When a surface Si atom (bonded to 3 O, and to C of the adsorbate; 2.3 Å below the adsorbate-free surface's top heavy atom) beside reacted CO (turned into C2H3O (with CH3 from the slab, on Si)) on (101) surface of α-cristobalite SiO2 with Si-CH3 groups at a coverage of 4.9 nm⁻² (surface coverage 0.61 nm⁻²) is calculated with r2SCAN ΔSCF on r2SCAN+rVV10 geometries (remark: its lab check passed, but had no case like this; other products may be lower), the Si 2p3/2 core ionization energy (relative to the vacuum level of the surface with no adsorbate, calibrated using one experimental peak) is 107.11 eV, the ΔEB(Si 2p3/2) relative to the substrate line is -0.36 eV, the initial-state contribution to the Si 2p3/2 core-level shift relative to the substrate peak is -0.17 eV and the Si 2p3/2 core-level shift from the substrate line (final-state part only) is -0.19 eV.
We ran r2SCAN ΔSCF on r2SCAN+rVV10 geometries on a surface Si atom (bonded to H and 2 Si, and to In of the adsorbate; 0.1 Å above the adsorbate-free surface's top heavy atom) beside reacted InCl3 (inserted into a surface Si-Si bond) on 2×1-reconstructed Si(100) slab with both atoms of every dimer singly H-terminated (surface coverage 0.85 nm⁻²) (remark: its lab check passed, but had no case like this; other products may be lower) and found that its Si 2p3/2 core ionization energy (relative to the vacuum level of the surface with no adsorbate, calibrated using one experimental peak) is 104.03 eV, its ΔEB(Si 2p3/2) relative to the substrate line is 0.18 eV, its initial-state contribution to the Si 2p3/2 core-level shift relative to the substrate peak is -0.04 eV and its Si 2p3/2 core-level shift from the substrate line (final-state part only) is 0.22 eV.